Calculated properties

## gas-phase dissociative ionization e⁻ + BCpMe2 → BMe2 + Cp⁺ + 2 e⁻
ωB97M-V//ωB97X-D3(BJ) results
remark: not checked against measurements
0 K thermochemical threshold energy: 12.00 eV

## the gas-phase dissociative electron attachment e⁻ + Ni(CO)2(NCMe) → Ni(CO)2⁻ + MeCN, NCMe: acetonitrile
CCSD(T)//ωB97X-D3(BJ) results
remark: not checked against measurements; some of this molecule's thresholds have a large triples correction; spin-contaminated
0 K thermochemical threshold energy: 0.72 eV

## gas-phase dissociative electron attachment e⁻ + LaCp2(SH) → LaCp2⁻ + SH
PBE0-D3(BJ)//ωB97X-D3(BJ) results
remark: not checked against measurements; a ground state's spin is unsure
0 K thermochemical threshold energy: 3.50 eV

## the gas-phase ion-pair formation e⁻ + SnF(hmds) → Sn(hmds)⁺ + F⁻ + e⁻, hmds: bis(trimethylsilyl)amido
B2GP-PLYP-D3(BJ)//ωB97X-D3(BJ) results
remark: not checked against measurements
0 K thermochemical threshold energy: 7.54 eV

## gas-phase dissociative electron attachment e⁻ + InMe3(C2H4) → InMe2(C2H4)⁻ (as loosely held pieces) + CH3
ωB97M-V//ωB97X-D3(BJ) results
remark: not checked against measurements
0 K thermochemical threshold energy: 1.69 eV

## gas-phase ion-pair formation e⁻ + GeH3(hmds) → GeH2(hmds)⁺ + H⁻ + e⁻, hmds: bis(trimethylsilyl)amido
ωB97M-V//ωB97X-D3(BJ) results
remark: not checked against measurements
0 K thermochemical threshold energy: 8.91 eV

## gas-phase dissociative ionization e⁻ + BMe2(NMe2) → BMe2 + NMe2⁺ (rearranged) + 2 e⁻
r²SCAN-D4//ωB97X-D3(BJ) results
remark: not checked against measurements
0 K thermochemical threshold energy: 10.87 eV

## gas-phase dissociative electron attachment e⁻ + BCpMe2 → BCpMe + CH3⁻
CCSD(T)//ωB97X-D3(BJ) results
remark: not checked against measurements
0 K thermochemical threshold energy: 4.11 eV

## the gas-phase dissociative ionization e⁻ + InMe2(NMe2) → InMe2 + NMe2⁺ (rearranged) + 2 e⁻
ωB97M-V//ωB97X-D3(BJ) results
remark: not checked against measurements
0 K thermochemical threshold energy: 8.45 eV

## gas-phase dissociative ionization e⁻ + LaEt2(NH2) → LaEt2 + NH2⁺ + 2 e⁻
CCSD(T)//ωB97X-D3(BJ) results
remark: not checked against measurements
0 K thermochemical threshold energy: 15.18 eV

## the gas-phase dissociative electron attachment e⁻ + HfCl3(hmds) → HfCl2(hmds) + Cl⁻, hmds: bis(trimethylsilyl)amido
ωB97M-V//ωB97X-D3(BJ) results
remark: not checked against measurements
0 K thermochemical threshold energy: 1.68 eV

## gas-phase dissociative electron attachment e⁻ + Hf(OMe)4(SMe2) → Hf(OMe)3(SMe2)⁻ (as loosely held pieces) + OCH3
r²SCAN-D4//ωB97X-D3(BJ) results
remark: not checked against measurements
0 K thermochemical threshold energy: 4.76 eV

## gas-phase ion-pair formation e⁻ + AsMe2(NEtMe) → AsMe2⁻ + NEtMe⁺ (rearranged) + e⁻
ωB97M-V//ωB97X-D3(BJ) results
remark: not checked against measurements
0 K thermochemical threshold energy: 6.93 eV

## gas-phase ion-pair formation e⁻ + Hf(NH2)2(NMe2) → Hf(NH2)2⁻ + NMe2⁺ (rearranged) + e⁻
ωB97M-V//ωB97X-D3(BJ) results
remark: not checked against measurements
0 K thermochemical threshold energy: 9.41 eV

## gas-phase dissociative electron attachment e⁻ + SiEt3Cl → SiEt3 + Cl⁻
CCSD(T)//ωB97X-D3(BJ) results
remark: not checked against measurements
0 K thermochemical threshold energy: 1.54 eV

## the gas-phase ion-pair formation e⁻ + WO2(OtBu)2 → WO2(OtBu)⁻ + OtBu⁺ (rearranged) + e⁻
r²SCAN-D4//ωB97X-D3(BJ) results
remark: not checked against measurements
0 K thermochemical threshold energy: 8.88 eV

## gas-phase dissociative ionization e⁻ + Co(CO)2(NO)(NMe3) → Co(CO)2(NO)⁺ + NMe3 + 2 e⁻
r²SCAN-D4//ωB97X-D3(BJ) results
remark: not checked against measurements
0 K thermochemical threshold energy: 9.39 eV

## the gas-phase dissociative ionization e⁻ + GaCl(NMe2) → GaCl + NMe2⁺ (rearranged) + 2 e⁻
PBE0-D3(BJ)//ωB97X-D3(BJ) results
remark: not checked against measurements
0 K thermochemical threshold energy: 6.70 eV

## gas-phase ion-pair formation e⁻ + Cr(CO)4(NMe3) → Cr(CO)4⁻ + NMe3⁺ + e⁻
r²SCAN-D4//ωB97X-D3(BJ) results
remark: not checked against measurements
0 K thermochemical threshold energy: 7.03 eV

## gas-phase dissociative ionization e⁻ + Co(CO)2(NO)(PMe3) → Co(CO)2(PMe3)⁺ + NO + 2 e⁻
PBE0-D3(BJ)//ωB97X-D3(BJ) results
remark: not checked against measurements
0 K thermochemical threshold energy: 8.02 eV

## the gas-phase dissociative ionization e⁻ + Ti(NMe2)3(OSiH3) → Ti(NMe2)2(OSiH3)⁺ + NMe2 + 2 e⁻
ωB97M-V//ωB97X-D3(BJ) results
remark: not checked against measurements
0 K thermochemical threshold energy: 9.42 eV

## the gas-phase dissociative electron attachment e⁻ + TiH(vinyl)3 → TiH(vinyl)2⁻ (rearranged) + C2H3
B2GP-PLYP-D3(BJ)//ωB97X-D3(BJ) results
remark: not checked against measurements
0 K thermochemical threshold energy: 2.47 eV

## fragmentation of the vapor-phase THF complex NbF5(C4H8O) on electron capture into a NbF5⁻ ion and a THF molecule, thf: tetrahydrofuran
ωB97M-V//ωB97X-D3(BJ) results
remark: not checked against measurements
0 K thermochemical threshold energy: -0.76 eV

## gas-phase ion-pair formation e⁻ + MgCpCl → MgCl⁺ + Cp⁻ + e⁻
B2GP-PLYP-D3(BJ)//ωB97X-D3(BJ) results
remark: not checked against measurements
0 K thermochemical threshold energy: 9.51 eV